Mo3Te2Se4 (space group Cm) was studied in PET-MAD-S 1.6 (machine-learned potential) (remark: doubtful: it includes the strain energy of another functional's geometry), where its E_form equals -0.58 eV/atom. The (11-20) surface of GaB2P2Sb (space group P3m1) (3.6 Å film) was studied in HLE16, where its theoretical band gap Eg equals 1.78 eV. the (11-20) Co4RhIr3 surface (space group R3m) (6.6 Å slab) was studied in DFT (PBEsol), where its vacuum work function equals 4.69 eV. Within DFT (r2SCAN), the Nb_Co defect in Pt3Co (space group Pm-3m) (doped with 11.1% niobium) is found to have a density of electronic states g(E) within roughly 0.4 eV on either side of the Fermi level of 0.778 states/eV per atom, a spin polarisation near the Fermi level of -14.33 %, a total magnetic moment per cell of 24.07 Bohr magnetons and a max. atomic spin moment ms of 2.255 Bohr magnetons.